Computed values

| crystal | symmetry | case | theory | ΔE_sub [eV] |
|---|---|---|---|---|
| SnSi2Ge3 | P3m1 | In substituting for Sn, 1 in 4 | PET-MAD-S 1.6 (machine-learned potential) | 0.09 |